Calculations on O at the fcc Cu Σ13 (510)[001] symmetric tilt boundary (one solute atom per 0.98 nm²) with RPBE (remark: only its sign in r2SCAN was checked against measurements) yield an effect of solute on work of separation, per solute atom, Rice-Wang (positive = cohesion-enhancing, negative = embrittling), ground-state solute site on either fracture surface of -0.94 eV.

With RPBE, we obtain for Zn at the (10-13)[1-210] symmetric tilt grain boundary in hcp Ru (one solute atom per 0.67 nm²) (remark: only its sign in r2SCAN was checked against measurements) a change in Griffith work of interfacial separation per solute atom (Rice-Wang, negative if embrittling), solute kept at the site where cleavage finds it of -0.99 eV.